Within PBEsol, He_i at the pure screw dislocation, b = (1/2)⟨111⟩, in Nb in Im-3m, no. 229 (Burgers vector 1/2⟨111⟩, line along ⟨111⟩, one defect per 8.5 Å of line) is found to have a shortest bond length of He at the dislocation core of 1.98 angstrom, a Löwdin charge on He at the dislocation core of 0.24 e, a core-centre distance of the minimum-energy site of 7.2 angstrom and an excess Voronoi cell volume at its preferred segregation site in the solute-free core of 1.0 %.